AlCl3 adsorbed on amorphous SiO2 with 4.1 Si-CH3 per nm², coverage 0.69 per nm², intact by ωB97M-V//r²SCAN+rVV10 (remark: not checked against measurements; one small patch, and a learned potential made the glass; counts from the monomer, though the vapour can be largely dimers) => energy of adsorption, negative when adsorption is favorable -1.38 eV
NF3/monoclinic HfO2(-111) adsorption system, bare surface, coverage 0.76 per nm², intact by RPBE-D3//r²SCAN+rVV10 (remark: not checked against measurements; at best metastable, as a reacted form is lower in r2SCAN+rVV10) => energy of adsorption, negative when adsorption is favorable -0.20 eV
CO adsorbed on Al/Ni-terminated NiAl(110) precovered with 8.5 CO per nm², 0.94 nm² cell by rev-vdW-DF2 (remark: this method missed its lab check on clean surfaces) => Ead (negative = bound) -0.35 eV, E_ads − E_ads(clean surface), positive if weaker 0.93 eV
N,N'-dimethylacetamidine adsorbed on bare Cu(111), coverage 1.14 per nm², intact by r²SCAN+rVV10 (remark: this method missed its lab check) => energy of adsorption, negative when adsorption is favorable -1.23 eV
Ti(NMe2)4 adsorbed on bare amorphous InGaZnO4, coverage 0.86 per nm², intact by rev-vdW-DF2//r²SCAN+rVV10 (remark: not checked against measurements; one small patch, and a learned potential made the glass; at best metastable, as a reacted form is lower in r2SCAN+rVV10) => energy of adsorption, negative when adsorption is favorable -2.86 eV
Al(CH3)3 adsorbed on the Al/Sc-terminated Al3Sc(111) surface by rev-vdW-DF2 (remark: this method missed its lab check) => Ead (negative = bound) -1.07 eV, formation energy w.r.t. Al(s) + CH4(g) + H2(g) 0.94 eV
SiHF3 adsorbed on Ni/Si-terminated NiSi(010) (axes b < a < c) by optB88-vdW//rev-vdW-DF2 (remark: the same calculation in rev-vdW-DF2 missed its lab check; some starts fell apart, so it may be short-lived) => Ead (negative = bound) -0.40 eV, E_f [HF(g)/SiH4(g)/H2(g) reference] -4.46 eV
TiBr4 adsorbed on hydroxylated anatase TiO2(001), with 4.7 terminal OH per nm², coverage 0.78 per nm², intact by rev-vdW-DF2//r²SCAN+rVV10 (remark: not checked against measurements; the real surface's reconstruction is left out) => energy of adsorption, negative when adsorption is favorable -0.56 eV
HCHO on p(2×2)-O/Ir(111), 0.25 ML O in fcc hollows, coverage 0.98 per nm², intact by vdW-DF2 (remark: not checked against measurements; at best metastable, as a reacted form is lower in r2SCAN+rVV10) => energy of adsorption, negative when adsorption is favorable -0.20 eV
SiMe3(OH) adsorbed on Si(100)-(2×1), with one H on each dimer atom, coverage 0.85 per nm², intact by HSE06-D3//r²SCAN+rVV10 (remark: not checked against measurements) => energy of adsorption, negative when adsorption is favorable -0.48 eV
atomic H adsorbate on Ge(111) capped with one Cl per top Ge atom, coverage 0.80 per nm² by rev-vdW-DF2//r²SCAN+rVV10 (remark: not checked against measurements; distant slab atoms move, so it may depend on the cell's size; at best metastable, as a reacted form is lower in r2SCAN+rVV10) => energy of adsorption, negative when adsorption is favorable -0.75 eV, ΔE_ads relative to ½ H2(g) 1.68 eV
hexafluorobutadiene adsorbed on β-Si3N4(0001) with 6.0 NH2 and 6.0 NH per nm², coverage 0.67 per nm², intact by HSE06-D3//r²SCAN+rVV10 (remark: not checked against measurements) => energy of adsorption, negative when adsorption is favorable -0.36 eV
imidazole adsorbed on TiN(111), with a full layer of O in the places of the next N, coverage 1.08 per nm², intact by vdW-DF2 (remark: not checked against measurements; an idealized termination; a bond of the surface opens) => energy of adsorption, negative when adsorption is favorable -1.42 eV
SiH3(NMe2) adsorbed on hydroxylated rutile SnO2(110), with 4.7 terminal OH and 4.7 bridging OH per nm², coverage 0.78 per nm², intact by HSE06-D3//r²SCAN+rVV10 (remark: not checked against measurements; depends on the slab's thickness) => energy of adsorption, negative when adsorption is favorable -0.70 eV
H2O adsorbed on Ru(0001) precovered with 1.9 (EtCp) per nm², 1.59 nm² cell by rev-vdW-DF2 (remark: this method missed its lab check on clean surfaces) => Ead (negative = bound) -0.48 eV
SiMe3(NEt2) adsorbed on hydroxylated α-Al2O3(0001), with 15.3 bridging OH per nm², coverage 0.73 per nm², intact by RPBE-D3//r²SCAN+rVV10 (remark: not checked against measurements) => energy of adsorption, negative when adsorption is favorable -0.88 eV
atomic Cl adsorbed on hydroxylated bixbyite Y2O3(111), with 3.1 bridging OH per nm², coverage 0.52 per nm² by HSE06-D3//r²SCAN+rVV10 (remark: not checked against measurements; the gap nearly closes, so it's sensitive to the cell and method) => energy of adsorption, negative when adsorption is favorable -2.13 eV, ΔE_ads relative to ½ Cl2(g) -0.81 eV
RuCp2 adsorbed on θ-TaN(0001), with a full layer of NH in the places of the next N, coverage 1.12 per nm², intact by r²SCAN+rVV10 (remark: not checked against measurements; an idealized termination) => energy of adsorption, negative when adsorption is favorable -0.64 eV
Mo(C6H6)2 over a complete fcc-hollow H adlayer on Co(0001), coverage 1.19 per nm², intact by rev-vdW-DF2 (remark: not checked against measurements) => energy of adsorption, negative when adsorption is favorable -0.91 eV
MoOBr adsorbate on Mo(110) by optB88-vdW//rev-vdW-DF2 (remark: the same calculation in rev-vdW-DF2 missed its lab check) => Ead (negative = bound) -6.04 eV, formation energy referenced to solid Mo and gas-phase HBr, H2O and H2 -2.93 eV
W(C6H6)2 adsorbate on W(110) by r²SCAN+rVV10//rev-vdW-DF2 (remark: the same calculation in rev-vdW-DF2 missed its lab check) => Ead (negative = bound) -2.23 eV, formation energy w.r.t. W(s) + CH4(g) + H2(g) 14.91 eV
O2 adsorbed on 4H-SiC(0001) with monolayer OH termination of the top Si atoms, coverage 1.02 per nm², intact by rev-vdW-DF2//r²SCAN+rVV10 (remark: not checked against measurements; an idealized termination) => energy of adsorption, negative when adsorption is favorable -0.09 eV
O2 adsorbed on the Co/Si-terminated CoSi(100) surface by RPBE//rev-vdW-DF2 (remark: the same calculation in rev-vdW-DF2 missed its lab check; some starts fell apart, so it may be short-lived) => Ead (negative = bound) -1.68 eV, ΔE_form (ref. H2O(g) and H2(g)) 3.04 eV
Al(C2H5)Br2 on Al-terminated γ-TiAl(110) by optB88-vdW//rev-vdW-DF2 (remark: the same calculation in rev-vdW-DF2 missed its lab check) => Ead (negative = bound) -1.88 eV, formation energy referenced to solid Al and gas-phase HBr, CH4 and H2 -2.87 eV